Calculated properties

Task: estimate the RPBE + transition-state theory with r²SCAN vibrations result for Al–vacancy pair on the Ti sublattice in orthorhombic TiAl$_2$ (space group Cmmm, #65) (a < b setting) (remark: the same calculation in r2SCAN missed its lab check on diffusion in compounds; may not be converged with the cell's size; uses lower magnetic states in which it wasn't relaxed).
Answer: log10 of the defect diffusion coefficient along the b axis in cm²/s at 300 °C -21.8

Q: What does rev-vdW-DF2 give for an ordered monolayer of the amine C8H19N (R-NH2 → RNH2*, R = octyl) on bare monoclinic WO3(001) (remark: not checked against measurements; a small difference, which magnifies errors)?
A: The ΔE$_{rxn}$ per additional molecule for a coverage change from 1.84 to 3.69 nm⁻² (exothermic if negative) is -2.1 eV.

Q: What does PBEsol give for platinum cluster containing 3 atoms, supported on iridium(111) (lowest total energy among the structures sampled, no cluster-surface reaction) (remark: the same calculation in r2SCAN+rVV10 missed its lab check)?
A: The binding energy per atom relative to isolated adatoms (positive = bound) is 0.36 eV, the binding energy of one atom to the rest of the adsorbed cluster, relative to an isolated adatom (positive if bound) is 0.72 eV and the formation energy per atom with respect to bulk metal is 0.66 eV.

Task: estimate the RPBE//rev-vdW-DF2 result for the dissociation of adsorbed SiHF$_2$ into adsorbed SiHF and F on Ni/Si-terminated NiSi(010) (b < a < c setting) (remark: not checked against measurements).
Answer: ΔE$_{rxn}$ (species adsorbed separately) -0.46 eV

Q: What does HISS give for Ca on Ga's site in wurtzite GaN (space group P63mc) (net spin 1 μB at charge 0 and 0 μB at charge -1) (remark: this method missed its lab check)?
A: The trap level E$_t$ − E$_v$ (0/-) is 0.85 eV and the trap depth E$_c$ − E$_t$ (0/-) is 3.21 eV.
Experimentally, GaN (P63mc) has a defect level above the valence band of 0.5 eV (for Ca, acceptor, -/0, Ga site, photoluminescence) and a defect level above the valence band of 169 meV, or 0.169 eV (for Ca, acceptor, ion-implanted, approximate).

Q: What does transition-state theory with Eckart tunneling on ωB97M-V//ωB97X-D3(BJ) give for the gas-phase reaction MoOF4 + Si(OH)(OSiH3)3 → MoO(OH)F3 + SiF(OSiH3)3 (second reactant: a molecular model of a lone silanol; surface modeled: silica) (remark: not checked against measurements)?
A: The log10 rate constant (cm3 molecule-1 s-1, 100 °C, high-P limit) is -18.9, the log10 rate constant (cm3 molecule-1 s-1, 200 °C, high-P limit) is -18.5, the log10 rate constant (cm3 molecule-1 s-1, 300 °C, high-P limit) is -18.1 and the log10 rate constant (cm3 molecule-1 s-1, 400 °C, high-P limit) is -17.9.

Task: estimate the ωB97M-V without VV10//ωB97X-D3(BJ) result for gaseous GaH3(PMe3) (name: trihydrido(trimethylphosphine)gallium).
Answer: electric dipole moment 5.83 D

Task: estimate the rev-vdW-DF2 result for a vacancy of Ge in free-standing monolayer GeS (puckered) (remark: one charge is never the lowest in HSE06 (negative U); such values missed their lab check).
Answer: trap level E$_t$ − E$_v$ (0/-) 0.98 eV, trap depth E$_c$ − E$_t$ (0/-) 0.67 eV, defect level ε(0/-1) with respect to the vacuum level -4.17 eV, trap level E$_t$ − E$_v$ (-/2-) 1.29 eV, trap depth E$_c$ − E$_t$ (-/2-) 0.36 eV and defect level ε(-1/-2) with respect to the vacuum level -3.86 eV

Task: estimate the HSE06 ΔSCF on r²SCAN+rVV10 geometries result for a Zr atom (bonded to 4 Cl, and to 2 N of the surface) of intact adsorbed ZrCl4 on a-Si$_3$N$_4$ with 4.3 NH$_2$ sites and 4.3 NH sites per nm² of surface (at a coverage of 0.86/nm²) (remark: its lab check passed, but had no case like this; one small patch, and a learned potential made the glass; the surface is metastable, as it has a lower form; its calibration, in a metal, may not carry over; less sure, as electrons probably drifted into a level that the hole pulls down; less sure for a transition metal in a compound).
Answer: Zr 3d5/2 core-electron binding energy (CEBE) from the adsorbate-free substrate's vacuum level on a scale anchored to one measured line 186.28 eV

Task: estimate the rev-vdW-DF2 result for the band of the symmetric N-H stretch of weakly hydrogen-bonded NH2 bonded to Al (4 modes per cell) at the reacting site after the step N-H* + MoO2Cl2 → N-MoO2Cl* + HCl on AlN(10-10) slab with a single H adsorbed on every top-layer N and a single NH$_2$ on every top-layer Al (cell area 0.9 nm²) (remark: not checked against measurements; the product may have lower forms).
Answer: per-cell infrared absorption intensity for light polarized normal to the surface 11 km/mol

Task: estimate the LC-ωPBE-D3(BJ)/SMD//B3LYP-D4 with no outer waters result for the aqueous equilibrium [Ga(H2O)6]³⁺ + C7H5O2⁻ ⇌ [Ga(C7H5O2)(H2O)5]²⁺ + H2O (ligand, in any protonation state: benzoate) (remark: the same calculation in ωB97M-V/SMD missed its lab check; the method's mean absolute error on like measurements is 8.8 log units).
Answer: log10 of the association constant at 25 °C 13.6

Q: What does r2SCAN give for a defect pair of a carbon substitutional on oxygen and a silicon substitutional on hafnium in monoclinic HfO$_2$ (charge +4, at a 3-fold site of O, C1 symmetry, atom: the defect's C, with 2 O and 1 Si as neighbours)?
A: The highest local vibrational mode (LVM) frequency with only this atom allowed to move is 1253 cm-1, the Einstein wavenumber along the intermediate principal axis (all other atoms fixed) is 1147 cm-1 and the lowest vibrational wavenumber from the single-atom partial Hessian (all other atoms frozen) is 613 cm-1.

Q: What does r²SCAN-D4//ωB97X-D3(BJ) give for the gas-phase dissociative ionization e⁻ + GeH3(NEtMe) → GeH3⁺ + NEtMe + 2 e⁻ (remark: not checked against measurements)?
A: The minimum energy thermochemically required for the reaction at 0 K is 10.84 eV.

Task: estimate the r²SCAN ΔSCF result for a defect pair of an aluminum substitutional on silicon and an oxygen monovacancy in α-quartz SiO$_2$ (space group P3$_2$21, #154) (charge +1, atom: O with 1 Si at 1.61 Å and 1 Al at 1.68 Å, 1.7 Å from the defect) (remark: such values missed their lab check).
Answer: final-state relaxation contribution to the O 1s BE shift from the perfect-lattice value -0.09 eV

Task: estimate the LAK + Boltzmann transport with a constant relaxation time result for tetragonal PtCaAs (space group I4$_1$md, #109) (structure optimized with r2SCAN) (remark: the same calculation in r2SCAN missed its lab check on Hall coefficients for a constant mean free path; a component's sign depends on the scattering that is assumed; so anisotropic that a polycrystal's value can lie far from the mean).
Answer: ordinary R$_H$ (B ∥ a, B → 0, 295 K) 5.30 ×10⁻¹⁰ m³/C, R$_H$ (ordinary, B → 0, B ∥ c, T = 295 K, negative if electron-like) -0.414 ×10⁻¹⁰ m³/C and direction-averaged initial slope dρ_H/dB of the ordinary Hall resistivity at 295 K (negative if electron-like) 3.40 ×10⁻¹⁰ m³/C

Task: estimate the HSE06 on r²SCAN geometries result for an O atom (bonded to 2 In and 1 Ga; to 1 In and 2 Ga without the defect; 2.72 Å from the defect) at an O vacancy (charge +2; the missing O was bonded to 1 In and 2 Ga; nearest metals In at 2.1 Å, Ga at 2.2 Å, Ga at 2.3 Å, Ga at 2.7 Å and Ga at 3.2 Å) in a-InGaO (In:Ga = 1:1) (remark: such values missed their lab check; a learned potential made the glass; includes a lasting rearrangement of the glass).
Answer: ¹⁷O NMR quadrupolar coupling parameter C_Q 6.17 MHz

Q: What does RPBE ΔSCF on r²SCAN+rVV10 geometries give for a surface Si atom (bonded to 3 Co and 3 Si, and to Co of the adsorbate; 0.1 Å above the adsorbate-free surface's top heavy atom) beside intact adsorbed CoCp(CO)2 on adsorbate-free (111) surface of CoSi$_2$ with Si/Co/Si as its top three atomic layers (at a coverage of 0.91/nm²) (remark: its lab check passed, but had no case like this; partly dissociated, with a bond stretched by over 18%)?
A: The E$_B$(Si 2p3/2) (E$_F$ = 0, calibrated to one experimental line) is 99.18 eV and the Si 2p3/2 BE shift from the substrate signal is -0.32 eV.

Q: What does TASK give for interstitial H near the interface of HfO2 on In-terminated InP(001) (1.5 Å into the InP from interface 2, the lower cation-terminated (001) face of InP against HfO2, bonded to 1 P at charge +1, bonded to 1 P at charge -1) (remark: one site in one model; the same calculation in HSE06 missed its lab check)?
A: The +1/-1 CTL relative to the InP VBM is 1.69 eV.

Task: estimate the rev-vdW-DF2 result for SiClCH3* dissociation to SiCH3* + Cl* over the hexagonal MoSi2(10-11) surface with Si termination (remark: this method missed its lab check; the saddle has no imaginary mode on a rigid slab; the surface itself rearranges).
Answer: E$_a$ from the adsorbed reactant 0.12 eV

Q: What does LAK on r²SCAN geometries give for an In atom (bonded to 4 O and 1 H; to 6 O without the defect; 2.02 Å from the defect) at an O vacancy holding one H (charge -1; as H on metal; the missing O was bonded to 3 In; nearest metals In at 2.0 Å, In at 2.0 Å, In at 2.2 Å, In at 3.3 Å and In at 3.8 Å) in a-InZnO (In:Zn = 2:1) (remark: such values missed their lab check, which had only other elements; a learned potential made the glass; the structure isn't a minimum in HSE06; it may ionize in a larger cell; metals trap two of the electrons, and in HSE06 such forms are almost never as stable as charge +1; includes a lasting rearrangement of the glass)?
A: The ¹¹⁵In quadrupole coupling C_Q (eQV_zz/h) is -154 MHz.

Task: estimate the TASK on r²SCAN geometries result for W-substituted In$_2$O$_3$ (Ia-3, 6.25% of the In sublattice, dopant concentration 1.9×10²¹ cm⁻³) (dopants: neutral and periodic, site neighbors: 6 O, lattice: undoped r2SCAN, site symmetry: 2, SOC: off) (remark: the same calculation in HSE06 missed its lab check; another form is close in energy, and other methods may prefer it).
Answer: calculated carrier-induced bandgap shift at matched electron density (undoped host, uniform neutralising background) -0.098 eV, optical band gap widening (undoped host, same electron concentration, jellium background) 1.543 eV, m*$_{opt}$ (undoped host + jellium, same electron concentration) 0.458 m₀ and Drude plasma frequency of the pristine host with the same electron concentration and a uniform compensating background 2.40 eV

Task: estimate the HSE06-D3(BJ)//r²SCAN+rVV10 with a ωB97M-V cluster correction result for the reaction H(g) + Cl* → HCl(g) (abstraction by a radical) at a surface Si atom on Cl-covered Si(001)-2×1, strained by −1.5% in its plane (2.29 nm² cell) (remark: not checked against measurements).
Answer: adsorption energy before reaction, E(adsorbed) − E(separated) 0.02 eV, energy of the separated products relative to the separated reactants -0.29 eV, reaction energy from separated reactants to adsorbed products, before desorption -0.53 eV and desorption energy of the gaseous product 0.24 eV

Task: estimate the rev-vdW-DF2//r²SCAN+rVV10 result for MoO2Cl2 adsorbed on a full inhibitor layer of acetylacetone (enol) (bound by Hacac → C5H7O2* + H*; 2.6 per nm²), less one molecule per cell, on bare C54-phase TiSi$_2$(001) (1.57 nm² supercell) (remark: not checked against measurements; the slab has a lower form).
Answer: molecular adsorption energy, E(surface + molecule) − E(surface) − E(molecule) -3.98 eV

Q: What does ωB97M-V//ωB97X-D3(BJ) give for gaseous V(SH)3 (name: tris(sulfanyl)vanadium) (remark: the singlet is spin-contaminated, so the true gap is probably about twice this)?
A: The electronic energy difference (singlet minus triplet) is 0.46 eV.